Computed values

[PET-OMAD-S (machine-learned potential)] tetragonal ClHNa2 [P4/mmm] (remark: doubtful: the cell and its end members may not have kept one structure): ΔH_mix relative to NaCl (Fm-3m) and NaH (Fm-3m) = 62.66 meV/atom